* the gas-phase dissociative ionization e⁻ + RuCpCl → RuCl⁺ + Cp + 2 e⁻: B2GP-PLYP-D3(BJ)//ωB97X-D3(BJ) (remark: not checked against measurements) thermochemical threshold energy at 0 K 12.95 eV
* gas-phase dissociative electron attachment e⁻ + ZnCl(hmds) → ZnCl + hmds⁻, hmds: bis(trimethylsilyl)amido: B2GP-PLYP-D3(BJ)//ωB97X-D3(BJ) (remark: not checked against measurements) thermochemical threshold energy at 0 K 1.42 eV